compound & symmetry & system & method & remark & result \\
\hline
amorphous Ta$_{2}$O$_{5}$ film surface with an areal OH density of 4.7/nm² & - & reaction C4H12NOSi* + H2O → C4H13NOSi + OH* at a full inhibitor layer of bis(dimethylamino)dimethylsilane (bound by SiMe2(NMe2)2 + H* → SiC4H12N* + C2H7N; 3.1 per nm²), supercell area 1.27 nm², p$_{gas}$ = 10 Pa & transition-state theory on optB88-vdW//r2SCAN+rVV10 & r2SCAN+rVV10 missed its lab check on layers' densities and losses; a lower path may exist; one patch of a glass that a learned potential made; the loss may only thin the layer; the products lie above the transition state; the slab has a lower form & log10 of the net turnover frequency in s⁻¹ at 150 °C, neglecting competing reactions -7.6; log10 of the net turnover frequency in s⁻¹ at 250 °C, neglecting competing reactions -4.6; log10 of the net turnover frequency in s⁻¹ at 350 °C, neglecting competing reactions -2.6; log10 of the net turnover frequency in s⁻¹ at 450 °C, neglecting competing reactions -1.2 \\
Cl at the Σ5 (210)[001] symmetric tilt grain boundary in fcc Rh & - & one solute atom per 0.81 nm² & r2SCAN meta-GGA & this method missed its lab check & impurity segregation energy from substitutional solution in bulk rhodium, energetically most favourable site (negative if bound) -1.57 eV \\
clean NiSi(010) slab (Miller indices referred to the Pnma cell with b shortest) & - & Cl atom (bonded to Al, and to Si of the surface) of intact adsorbed AlMe2Cl, areal coverage of 0.89 per square nanometer & PBEsol ΔSCF on r2SCAN+rVV10 geometries & its lab check passed, but had no case like this; the thin slab distorts; the surface is metastable, as it has a lower form; at best metastable, as a reacted form is lower & Cl 2p3/2 XPS peak position on a Fermi-referenced binding-energy scale calibrated with one measured line 199.41 eV \\
amorphous Al$_{2}$O$_{3}$ film surface carrying 7.2 fluorine atoms per nm² & - & reaction Al(hfac)3* → Al vacancy + Al(hfac)3(g) at a top Al atom (originally bonded to 2 O and 2 F), surface area of 1.11 nm² per cell & r2SCAN+rVV10 & not checked against measurements; a state may be metastable; crowded by its periodic images; one patch of a glass that a learned potential made; the surface is metastable, as it has a lower form & desorption energy (E$_{des}$) of the etch product 1.77 eV \\
intermediate state in V-O bond cleavage by HCl(aq) in V$_{2}$O$_{5}$ modeled as the cluster VO(OH)$_{2}$-OVO(OH)$_{2}$ & - & 3 further explicit waters, etchant at 1 mol/L, its parts already together, a path on which the metal first binds the new group; at this point: with the bond whole and a new group other than water on the metal & B3LYP-D4/C-PCM & - & V-O bond distance (bond to the leaving group) 1.889 angstrom; V–Cl distance to the incoming group 2.225 angstrom; entering group–reaction centre–leaving group bond angle 110 deg \\
AlClI$_{2}$ on Al/Ni-terminated NiAl(110) & - & - & RPBE//rev-vdW-DF2 & the same calculation in rev-vdW-DF2 missed its lab check on binding energies; a pose with a barely broken bond is lower; some starts fell apart, so it may be short-lived & adsorption free energy in the harmonic approximation at 200 °C and 10 Pa 0.54 eV; adsorption free energy in the harmonic approximation at 300 °C and 10 Pa 0.80 eV; adsorption free energy in the harmonic approximation at 400 °C and 10 Pa 1.06 eV \\
Cl on O's site in amorphous In-Ga-Zn oxide (In:Ga:Zn = 1:1:2) & - & at an O site originally bonded to Zn at 1.97 Å, In at 2.12 Å, In at 2.17 Å, In at 2.30 Å & r2SCAN meta-GGA & a learned potential made the glass; not checked against measurements; one site in one model; includes a lasting rearrangement of the glass & (1-/1+) charge transition level below the CBM -0.29 eV \\
gas-phase reaction SiMe3(iPr) → SiMe3 + iPr & - & - & a collision-limit estimate on r2SCAN-D4//PBE0-D3(BJ) & not checked against measurements & maximum possible log10 k∞ at 200 °C, k∞ in s⁻¹ -14.9; maximum possible log10 k∞ at 300 °C, k∞ in s⁻¹ -8.9; maximum possible log10 k∞ at 400 °C, k∞ in s⁻¹ -4.6 \\
AlN(0001), with NH2 on three in four of the top Al atoms and NH3 on the rest & - & reaction Ru(C6H6)(chd) → Ru(C6H6)* + chd (Ru(C6H6)(chd) = (benzene)(1,3-cyclohexadiene)ruthenium), 1.00 nm² cell & r2SCAN+rVV10 & the polar slab has an unscreened field & bond distance of the new Ru-N bond in the final state 2.21 angstrom \\
polar orthorhombic (Pca21) Hf$_{0.5}$Zr$_{0.5}$O$_{2}$ & - & in-plane lattice fixed to the polar phase's (001) plane at -1% biaxial strain, most stable orientation of this phase, one Hf$_{16}$Zr$_{16}$O$_{64}$ special quasirandom structure & r2SCAN+rVV10 & not checked against measurements & total energy difference with respect to the Pca2_1 ferroelectric film 0.0 meV per formula unit \\
gas-phase reaction SnBr4 + NH3 → SnBr3(NH2) + HBr & - & - & ωB97M-V//PBE0-D3(BJ) & not checked against measurements & ΔrH(298 K) 85.0 kJ/mol; Δ$_{r}$G (298 K, 1 bar) 77 kJ/mol; Δ$_{r}$G (500 K, 1 bar) 70 kJ/mol; Δ$_{r}$G (700 K, 1 bar) 63 kJ/mol \\
LiRhSn4 & I4/mcm & r2SCAN structure & LAK + Boltzmann transport with a constant mean free path & the same calculation in r2SCAN missed its lab check; a component's sign depends on the scattering that is assumed; may not be converged; so anisotropic that a polycrystal's value can lie far from the mean & 295 K ordinary Hall coeff. (low field, B along a, − for electrons, + for holes) -6.33 ×10⁻¹⁰ m³/C; ordinary Hall resistivity per unit field ρ$_{H}$/B at 295 K for weak B along c (negative for electron-like conduction) 5.23 ×10⁻¹⁰ m³/C; direction-averaged initial slope dρ_H/dB of the ordinary Hall resistivity at 295 K (negative if electron-like) -2.47 ×10⁻¹⁰ m³/C \\
P42/nmc tetragonal HfO$_{2}$ containing 50% zirconium on the metal sites & - & fully relaxed, single Hf$_{16}$Zr$_{16}$O$_{64}$ SQS & HSE06 on r2SCAN+rVV10 geometries & - & calculated E$_{gap}$ (counting any defect levels) 5.95 eV \\
gaseous Ru(OAc)3 & - & name: tris(acetato)ruthenium & binary-encounter-Bethe (BEB) theory on Hartree-Fock orbitals with an ωB97M-V threshold & not checked against measurements; its ionization threshold is unsure; Hartree-Fock's electronic state may differ from DFT's & maximum total EI cross section 24.5 Å²; E(σ$_{max}$) for electron-impact ionization 92 eV \\
hydrogen interstitial (H_i) in amorphous Ga-Zn oxide with Ga:Zn = 1:2 & - & site-averaged & HSE06 (relaxed in HSE06) & a learned potential made the glass; not checked against measurements; the RPA puts such levels lower in energy & thermodynamic transition level (+1/-1) below E$_{C}$ (only the hydride considered at q = -1) -0.42 eV \\
HfSiO$_{4}$ & No. 141 & Si vacancy (VSi), total spin moment of 1 μB in the -1 charge state and 2 μB in the -2 charge state, with a metastable structure in the -2 charge state & HSE06 hybrid DFT & one charge is never the lowest (negative U); a lower electronic state was found; such barriers missed their lab check, and real ones can be far lower & classical barrier for electron capture at charge state -1 (configuration-coordinate diagram) 0.00 eV; Marcus electron-capture barrier, q = -1 0.00 eV \\
HCl-covered MgO(100) (8.5 HCl/nm², initially bare) & - & surface area of 1.41 nm² per cell & r2SCAN+rVV10 & a rebuilt layer, which a real surface needn't reach & vacuum-referenced VBM of the slab's upper half -7.62 eV; LUMO energy of the top half of the slab with respect to the vacuum level -2.48 eV \\
H⁻ production by DEA to gas-phase GeH$_{2}$(AsH$_{3}$) with GeH(AsH$_{3}$) as the neutral fragment & - & - & B2GP-PLYP-D3(BJ)//ωB97X-D3(BJ) & not checked against measurements & 0 K thermochemical threshold energy 2.35 eV \\
elementary step cyclo[CH(SiH$_{3}$)CHCHCHCH]* → cyclo[CH(SiH$_{2}$)CHCHCHCH]* + H* over Si-terminated RhSi(011) (MnP structure, lattice parameters b < a < c) & - & - & harmonic transition-state theory on r2SCAN+rVV10//rev-vdW-DF2 & the same calculation in rev-vdW-DF2 missed its lab check on barriers; the barrier may be too low, as DFT didn't follow the whole path; it probably has a faster way to split & log10 of the reverse rate constant in s⁻¹ at 300 °C, per site at unit coverages 2.7; log10 of the reaction probability per gas-surface collision at 300 °C 0.0 \\
wurtzite AlN with Sc on 50% of the cation sites & - & stress-free, one quasi-random Al24Sc24N48 cell & r2SCAN+rVV10 & - & ρ 3.474 g/cc; effective polar phonon frequency perpendicular to c 593 1/cm; effective polar-mode frequency along the c-axis 400 1/cm \\
C2/m β-Ga$_{2}$O$_{3}$ with 8.33% Ge-for-Ga substitution (3.2×10²¹ dopants per cm³) & - & neutral dopant in a periodic supercell, site coordinated by 4 O, undoped r2SCAN lattice parameters, C$_{s}$ site symmetry, without SOC & r2SCAN meta-GGA & not checked against measurements; another form is close in energy, and other methods may prefer it & number of delocalised electrons contributed per dopant 1 \\
wurtzite GaN & P63mc & N on Ga's site, net spin 1 μB at charge +1 and 0 μB at charge 0 & HSE06 + one-dimensional multiphonon theory & from an extrapolated curve; other routes probably dominate; such values missed their lab check badly, and real capture can be far faster & direct nonradiative multiphonon hole capture cross section at T = 300 K, initial charge state 0 3.3e-23 cm²; direct nonradiative multiphonon hole capture cross section at T = 150 K, initial charge state 0 7.9e-24 cm²; direct nonradiative multiphonon hole capture cross section at T = 450 K, initial charge state 0 1.6e-22 cm²; hole capture coefficient C$_{p}$ at 300 K by direct multiphonon capture, initial charge state 0 3.3e-16 cm³/s; thermal activation energy of σ$_{p}$ near 300 K, hole capture by the defect in charge state 0 0.09 eV \\
cubic diamond (C) & - & substitutional H (HC), charge state -1, 2 unpaired electrons, off-center H, free-carrier scattering neglected, defect concentration 1 × 10²⁰ cm⁻³ & PBEsol (partly with r2SCAN force constants) + T-matrix and Boltzmann transport & the same calculation in r2SCAN missed its lab check on dopants that give free carriers; leaves out scattering by the defect's spin or reorientation; from a small supercell, whose images affect the defect strongly & mean rate of pure mass-difference scattering of phonons by defects at 4 THz 0.036 ns⁻¹; mean rate of pure mass-difference scattering of phonons by defects at 6 THz 0.18 ns⁻¹; mean rate of pure mass-difference scattering of phonons by defects at 8 THz 0.54 ns⁻¹; mean rate of pure mass-difference scattering of phonons by defects at 12 THz 2.6 ns⁻¹; mean rate of pure mass-difference scattering of phonons by defects at 16 THz 9.2 ns⁻¹; mean rate of pure mass-difference scattering of phonons by defects at 24 THz 39 ns⁻¹ \\
monoclinic HfO2 & P21/c & Sc on Hf's site, net spin 2 μB at charge +1 and 1 μB at charge 0 & DD-r2SCAN + one-dimensional multiphonon theory with HSE06 coupling & the same atoms are lower as another defect; the carrier changes its orbital on the way; the host also self-traps holes; from an extrapolated curve; such values missed their lab check badly, and real capture can be far faster & direct nonradiative multiphonon hole capture cross section at T = 300 K, initial charge state 0 8.6e-15 cm² \\